DFT results

- diamond (Fd-3m) with N on 3.12% of the C sites (5.5×10²¹ cm⁻³), periodic array of neutral dopants, at the undoped r2SCAN lattice, site symmetry 3m, no spin-orbit coupling: LAK on r2SCAN geometries (remark: not checked against measurements) N-projected weight of the conduction-band edge 10 %, spin splitting at the bottom of the conduction band (E_minority − E_majority) -0.581 eV